First-principles data

DFT (PBEsol) run on rutile germanium dioxide (space group P4_2/mnm), migration of the vanadium interstitial, path: the lowest for long-range travel along one line, charge +3 (remark: the supercell may bias an open shell's anisotropy; not checked against measurements) finished: rate of change of the diffusion barrier with equibiaxial tensile strain in the (001) plane = -58 meV/%, change in migration barrier per unit tensile strain, uniaxial stress along [100] = -14 meV/%
r2SCAN molecular dynamics run on clean Cu(110) + 11.2 S/nm², recoil ejection of S from the surface, outward normal impulse on an outermost sulfur atom bound to the surface via 4 copper neighbors, 0.72 nm² simulation cell at 0 K (remark: this method missed its lab check on differences between elements' cohesive energies) finished: E_th for recoil ejection = 6.21 eV, threshold recoil energy / frozen-atom removal energy = 1.13
r2SCAN+rVV10 run on W(110) with O occupying threefold hollows at half-monolayer coverage, (2×1), gain peak (mostly the C-H stretch of CH3 bonded to N; the higher in wavenumber of 2 such) in the infrared difference spectrum (after less before, reacting groups only, field normal to the surface, 20 cm-1 line width) of the step SiMe3(NMe2) → SiMe3* + NMe2*, cell area 1.1 nm² (remark: such values missed their lab check in r2SCAN+rVV10; the product may have lower forms) finished: harmonic frequency = 2999 cm-1
HSE06 on r2SCAN+rVV10 geometries run on AlN (wurtzite), Li content 2.08% and Hf content 4.17% of cation sites, 0 GPa, one Al45Hf2LiN48 quasirandom supercell, lowest of the unconstrained ferroelectric switching paths found, 48 formula units (remark: not checked against measurements) finished: barrier height for polarization switching = 77.2 meV per formula unit
r2SCAN meta-GGA run on As vacancy complexed with H near the interface of coherently strained In0.5Ga0.5As on InP(001), 0.8 Å deep in In0.5Ga0.5As, measured from interface 1 (remark: one site in one model; not checked against measurements) finished: binding energy with respect to atomic H (positive = exothermic binding), q = +1 → +1 = 2.04 eV, binding energy with respect to atomic H (positive = exothermic binding), q = 0 → 0 = 2.86 eV, binding energy with respect to atomic H (positive = exothermic binding), q = -1 → -1 = 2.62 eV, binding energy with respect to atomic H (positive = exothermic binding), q = -2 → -2 = 2.68 eV, H binding energy E_b (free-atom reference, E_F at the In0.5Ga0.5As VBM, positive = bound) = 2.42 eV, H binding energy E_b (free-atom reference, positive if bound, E_F at In0.5Ga0.5As midgap) = 2.51 eV
rev-vdW-DF2//r2SCAN+rVV10 run on α-cristobalite SiO2(101) terminated by 4.9 non-geminal single silanol groups per nm², reaction O-H* + Co(acac)2 → O-Co(acac)* + Hacac (first ligand exchange), 1.63 nm² surface cell (remark: not checked against measurements; a structure isn't fully relaxed) finished: reactant adsorption energy (negative if bound) = -1.00 eV, reaction energy from separated reactants to separated products = 0.29 eV, reaction energy ΔE, separated reactants → separated products, at the most favorable site found = -0.01 eV, reaction energy excluding product desorption (separated reactants to adsorbed products) = -0.61 eV
HSE06//r2SCAN+rVV10 run on initially bare InP(110), after adsorbing 2.0 O per nm², reaction H2O(g) → O(surface) + H2(g), 1.47 nm² cell (remark: r2SCAN+rVV10 missed its lab check on metals; a rebuilt layer, which a real surface needn't reach) finished: mean energy of reaction for building up this coverage from zero = -0.04 eV
HSE06 hybrid DFT run on N_O-H complex near the a-Al2O3/a-InGaZnO4 interface, 6.6 Å into the a-InGaZnO4 from interface 2 (remark: one site in one model; shallow levels aren't counted; the passivant doesn't stay bonded at the defect; includes a wider rearrangement of the stack; a more oxidized form may be more stable; its depth differs with its charge) finished: lowest-formation-energy charge state with the Fermi level at the valence band edge of amorphous InGaZnO4 = 6 e, defect charge state with the Fermi level at the conduction band edge of amorphous InGaZnO4 = 0.00 e
HSE06 on r2SCAN+rVV10 geometries run on In-doped tetragonal (P42/nmc) HfO2 with In on 6.25% of cation sites and compensating vacancies on 1.56% of O sites, +2% biaxial strain relative to the polar phase's (111) plane, lowest-energy orientation for this phase, one Hf30In2O63 SQS cell (remark: the same calculation in r2SCAN+rVV10 missed its lab check; the tetragonal cell is distorted, and is tetragonal only on average) finished: relative energy with respect to the ferroelectric Pca2_1 film = 29.3 meV per formula unit
r2SCAN meta-GGA run on Si3Ge (P-4m2) with B on 1.04% of the Si sites (3.8×10²⁰ cm⁻³), ordered alloy, periodic array of neutral dopants, site beside 4 Si, at the undoped r2SCAN lattice, site symmetry -42m, no spin-orbit coupling (remark: not checked against measurements; another form is close in energy, and other methods may prefer it) finished: Fermi level penetration into the valence band (rigid bands of the pure host, same hole density) = 0.187 eV, density of states at E_F with the host bands unperturbed and E_F shifted to give the same hole concentration = 3.4e+21 per eV per cm³
HSE06 hybrid DFT run on Si_Hf near the a-HfO2/a-In3GaZn2O8 interface, d = 0.2 Å from interface 1 into a-In3GaZn2O8, local coordination 6 × O (remark: one site in one model) finished: spin-only total magnetic moment of the supercell, charge state 0 = 0.00 μB, d_min of the Si atom (bond to O, q = 0) = 1.635 Å, IAO charge of the Si atom, charge state 0 = 1.63 e
HSE06 hybrid DFT run on ZB gallium arsenide, Fe-for-Ga substitution, most stable geometry for each charge state finished: relaxation volume in charge state 0 = -0.1 Å3, strain derivative of the formation energy in charge state 0 under tensile biaxial strain in the (001) plane = 1 meV/%, formation energy change per unit tensile strain under [110] uniaxial stress, defect charge 0 = 0 meV/%
HSE06 on r2SCAN geometries run on amorphous In-Ga mixed oxide with a molar In-to-Ga ratio of 1:5, O atom (bonded to 3 Ga; 2.92 Å from the defect) at interstitial H (charge -1; as H on metal; nearest metals Ga at 1.5 Å, Ga at 2.7 Å, Ga at 2.9 Å, In at 3.2 Å and Ga at 3.3 Å) (remark: such values missed their lab check; a learned potential made the glass; usually not the lowest form at this charge; includes a lasting rearrangement of the glass) finished: oxygen-17 quadrupolar coupling C_Q = 7.13 MHz
r2SCAN on r2SCAN+rVV10 geometries run on bare anatase TiO2(101), Ta atom (in C8H24N4Ta; bonded to 4 N, and to 3 O of the surface) of the adsorbed product of the step Ta(NMe2)5 → Ta(NMe2)4* + NMe2*, coverage 0.86 per nm² (remark: the product may have lower forms) finished: atoms-in-molecules (AIM) charge on Ta in the ground state = 2.72 e, final-state partial charge on Ta from Bader analysis, including the charge of the core hole = 2.47 e, number of electrons gained by the adsorbate on core-hole formation from Bader analysis, which overestimates the charge transfer = 0.50
transition-state theory on RPBE//r2SCAN+rVV10 run on InN(0001) with H background coverage around the reaction site, reaction SiH2(g) + NH2* → NH(SiH3)* (insertion in a surface bond) at a surface In atom, θ_H = 0.75 ML, neighbouring In site occupied by H, cell area 1.30 nm² (remark: not checked against measurements; a higher saddle may lie on the way; the surface rearranged as it relaxed) finished: log10[k(400 °C)/s⁻¹], starting from the adsorbed state = -8.0, log10[k(550 °C)/s⁻¹], starting from the adsorbed state = -4.0, log10[k(700 °C)/s⁻¹], starting from the adsorbed state = -1.2
HSE06 ΔSCF on r2SCAN+rVV10 geometries run on wurtzite ZnO(10-10) face after fluorination to 11.9 F atoms per nm², surface Zn atom (bonded to 2 O and 2 F, and to O of the adsorbate; 2.6 Å below the adsorbate-free surface's top heavy atom) beside reacted acetylacetone (enol) (split into C5H7O2 (on Zn) and H (on O)), surface coverage 0.75 nm⁻² (remark: its lab check passed, but had no case like this; the surface is metastable, as it has a lower form; its calibration, in a metal, may not carry over; other products may be lower) finished: Zn 2p3/2 BE (vs. E_vac of the adsorbate-free surface, one-point calibration to experiment) = 1028.83 eV
PBEsol on r2SCAN geometries run on gold (Au) (space group Fm-3m), Co_Au at the unstable stacking fault along the 1/6[11-2] slip path on (111) (remark: not checked against measurements) finished: E_seg at the site nearest the fault plane, negative for binding = 0.103 eV, minimum segregation energy among sites near the fault, negative if attractive = 0.007 eV
RPBE run on a Si dangling bond (backed by three C) near the interface of SiO2 on 4H-SiC(1-100), 0.2 Å into the 4H-SiC from interface 1, total charge 0, reaction: Si• + H2O → Si-OH + H (remark: one path at one site in one model; the products have a lower arrangement; not checked against measurements) finished: energy of the transition state relative to the final state = 0.38 eV, reaction energy = 0.87 eV
r2SCAN meta-GGA run on amorphous Ga-Zn oxide (Ga:Zn = 2:1), O atom (bonded to 3 Ga and 1 Zn; 3.40 Å from the defect) at an O vacancy (charge +2; the missing O was bonded to 2 Ga and 2 Zn; nearest metals Ga at 2.2 Å, Zn at 2.4 Å, Ga at 2.4 Å, Zn at 2.7 Å and Zn at 2.8 Å) (remark: not checked against measurements; a learned potential made the glass; without the cell's charged background, about 0.2 eV higher per unit of positive charge; with the core hole its sign may differ) finished: initial-state contribution to the O 1s binding energy shift from the average over O atoms in the defect-free film = 0.00 eV, defect-induced initial-state shift in the O 1s binding energy of the same atom = 0.16 eV
HSE06 hybrid DFT run on N substituting for Si near the interface between SiO2 and Si(001), 1.5 Å from interface 2 into the Si, bonds to 2 O and 2 Si (remark: one site in one model; a nearby site is lower; a lower state of another sort isn't counted; includes a wider rearrangement of the stack; its rebonding leaves an atom further out short of a bond; this method missed its lab check) finished: ε_vert(0→-1) − E_V(Si) = 0.77 eV, energy gained by relaxing the defect in charge state -1 from the geometry of charge state 0 = 0.39 eV, offset ΔQ of the potential energy minima in the configuration coordinate diagram, 0/-1 = 2.6 amu^½ Å
PBEsol ΔSCF on r2SCAN+rVV10 geometries run on F-terminated m-HfO2(-111) (18.3 F nm⁻²), surface Hf atom (bonded to 5 F and 2 O, and to Cl of the adsorbate; 1.0 Å below the adsorbate-free surface's top heavy atom) beside intact adsorbed TaCl5, surface coverage 0.76 nm⁻² (remark: its lab check passed, but had no case like this; the surface is metastable, as it has a lower form; partly dissociated, with a bond stretched by over 18%; its calibration, in a metal, may not carry over; a bond of the surface opens; less sure, as electrons probably drifted into a level that the hole pulls down; less sure for a transition metal in a compound) finished: Hf 4f7/2 BE (vs. E_vac of the adsorbate-free surface, one-point calibration to experiment) = 25.10 eV
LAK on r2SCAN geometries run on amorphous phase of In-Ga-Zn-O with 1:2:1 cation stoichiometry, O atom (bonded to 1 In, 1 Ga and 1 Zn; 2.85 Å from the defect) at an O vacancy (charge 0; the missing O was bonded to 1 In and 2 Ga; nearest metals Ga at 1.5 Å, Ga at 1.6 Å, In at 2.3 Å, Zn at 2.9 Å and Zn at 2.9 Å) (remark: such values missed their lab check; a learned potential made the glass; the sign means little, as η is near 1) finished: oxygen-17 quadrupolar coupling C_Q = 4.24 MHz
PBEsol on r2SCAN+rVV10 geometries run on Mn in place of Ti paired with a vacancy of O at the head-to-tail 90° domain wall on (101) in tetragonal PbTiO3, charge 0, defect at (0.5, 0.5, 0.5) and (0.5, 0.5, 0) of the non-polar parent's cell, one defect per 89 Å² of wall (remark: not checked against measurements; a lower bound) finished: overall migration barrier of the domain wall past the defect in the easier direction = 0.345 eV, overall DW propagation barrier across the defect site (harder direction) = 0.362 eV, domain-wall propagation barrier in the absence of the defect, at equal wall area = 0.047 eV
LAK on r2SCAN geometries run on Ge-doped AlAs (F-43m, 6.25% of As sites substituted, 1.4×10²¹ cm⁻³), without spin-orbit coupling, periodic arrangement of neutral dopant atoms, undoped bulk r2SCAN cell dimensions (remark: not checked against measurements; the mass is rough, as the band is strongly mixed) finished: Fermi-surface band velocity as a fraction of the undoped band's, corrected for folding by the dopant superlattice = 1.03